DFT results

| compound | symmetry | theory | remark | Fermi surface area summed over both spins [Å⁻²] | mean Fermi velocity [×10⁵ m/s] | density of states at the Fermi level [states/(eV atom)] |
|---|---|---|---|---|---|---|
| beta-LiAl | Fd-3m | DFT (r2SCAN) | not checked against measurements | 7.26 | 5.68 | 0.170 |
| 6R-CaSi2 | - | DFT (r2SCAN) | not checked against measurements | 6.72 | 6.51 | 0.149 |
| ScRuSi (scandium ruthenium silicide) | Pnma | LAK | not checked against measurements | 22.4 | 3.02 | 0.826 |
| Al | Fm-3m | LAK | not checked against measurements | 56.4 | 17.0 | 0.363 |
| Re3B | Cmcm | hybrid DFT (HSE06) | not checked against measurements; the lattice has imaginary phonons at 295 K in one or more functionals | 32.3 | 5.95 | 0.478 |
| TiN (titanium nitride) | - | RPBE | not checked against measurements | 49.9 | 7.13 | 0.438 |
| AuCu3-type YSn3 | Pm-3m | hybrid DFT (HSE06) | not checked against measurements | 33.5 | 11.8 | 0.506 |
| A15 Mo3Si | Pm-3n | DFT (PBEsol) | not checked against measurements | 31.8 | 6.52 | 0.444 |
| rock-salt TiC | Fm-3m | DFT (r2SCAN) | not checked against measurements | 13.1 | 6.95 | 0.125 |
| Ti3B4 (titanium boride) | Immm | hybrid DFT (HSE06) | not checked against measurements | 20.7 | 6.05 | 0.221 |
| CsCl-type RuGa | - | LAK | not checked against measurements | 52.1 | 6.97 | 0.875 |
| HfOsSi (hafnium osmium silicide) | P-62m | r²SCAN + spin-orbit coupling | not checked against measurements; the lattice has imaginary phonons at 295 K in one or more functionals | 20.6 | 5.37 | 0.430 |
| Li2Pt intermetallic | P6/mmm | r²SCAN (VASP) | not checked against measurements; the lattice has imaginary phonons at 295 K in one or more functionals | 22.9 | 9.68 | 0.217 |
| CaPt2Ge2 (calcium platinum germanide) | P4/nmm | hybrid DFT (HSE06) | not checked against measurements; the lattice has imaginary phonons at 295 K in one or more functionals | 22.6 | 7.67 | 0.354 |
| Cu2ScAl | Fm-3m | DFT (r2SCAN) | not checked against measurements | 24.7 | 6.72 | 0.366 |
| hexagonal WC | - | hybrid DFT (HSE06) | not checked against measurements | 7.60 | 6.74 | 0.0845 |
| Mg2Ni3Si Laves phase | - | hybrid DFT (HSE06) | not checked against measurements; this method has a lower state, which isn't used | 18.6 | 7.40 | 0.256 |
| LuNiC2 (lutetium nickel carbide) | Amm2 | DFT (PBEsol) | not checked against measurements; the lattice has imaginary phonons at 295 K in one or more functionals | 14.9 | 4.57 | 0.248 |
| Zr2Si (zirconium silicide) | I4/mcm | LAK | not checked against measurements | 15.3 | 5.09 | 0.420 |
| Ni2In3 intermetallic | P-3m1 | r²SCAN + spin-orbit coupling | not checked against measurements | 20.9 | 7.93 | 0.316 |
| V2AlC MAX phase | - | RPBE | not checked against measurements | 24.6 | 3.69 | 0.641 |
| half-Heusler MgNiBi | - | DFT (PBEsol) | not checked against measurements | 27.1 | 7.31 | 0.477 |
| SrAg2Ge2 (strontium silver germanide) | I4/mmm | LAK | not checked against measurements | 18.7 | 9.11 | 0.279 |
| LuGa3 | Pm-3m | TASK | not checked against measurements | 33.8 | 11.2 | 0.391 |
| A15 Mo3Ge | - | DFT (PBEsol) | not checked against measurements | 32.5 | 6.27 | 0.489 |
| HfMo2 intermetallic | Fd-3m | TASK | not checked against measurements | 25.1 | 6.97 | 0.441 |
| cubic Laves phase Al2Lu | Fd-3m | RPBE | not checked against measurements | 21.9 | 5.16 | 0.627 |
| fluorite-type CoSi2 | - | LAK | not checked against measurements | 32.5 | 8.13 | 0.319 |
| Hf2Ni2Sn intermetallic | P4/mbm | DFT (PBEsol) | not checked against measurements; the lattice has imaginary phonons at 295 K in one or more functionals | 18.4 | 4.87 | 0.411 |
| MoPt2 intermetallic | Immm | RPBE | not checked against measurements; the lattice has imaginary phonons at 295 K in one or more functionals | 35.6 | 5.79 | 0.665 |
| hcp Ca | P63/mmc | hybrid DFT (HSE06) | not checked against measurements | 21.2 | 6.49 | 1.02 |
| LiPt intermetallic | P-6m2 | LAK | not checked against measurements | 31.3 | 9.91 | 0.281 |